DFT results

single Ta adatom on 3% biaxially tensile-strained Cu(111) | DFT-PBEsol (remark: the same calculation in r2SCAN+rVV10 missed its lab check on metal adatoms) | E$_{ads}$ (vs. isolated atom, negative = bound) -4.623 eV